Q: What does r²SCAN give for Ge2 Pb1 Se1 Te2 [Immm, no. 71]?
A: The formation energy is -0.18 eV/atom.

Task: estimate the SevenNet-0 (machine-learned potential) result for Rh2CoAl3 [Cmmm].
Answer: shear modulus (Hill average) 40.84 GPa, Young's modulus (Hill average) 113.6 GPa, Poisson's ratio (Hill average) 0.391, longitudinal speed of sound in a polycrystal 5.567 km/s, transverse speed of sound in a polycrystal 2.357 km/s and elastic Debye temperature 337.3 K

Task: estimate the HSE06 result for a two-dimensional crystal of Cl2 Mg1.
Answer: ionization potential 9.23 eV

Task: estimate the r²SCAN result for Ga1 Li2 Mn1 Se4 [P2/m, no. 10].
Answer: density 4.941 g/cm³, mean distance to the nearest neighbour 2.631 Å, lattice constant a 6.445 Å, lattice constant b 3.726 Å, lattice constant c 6.713 Å and β of the conventional cell 108.6 °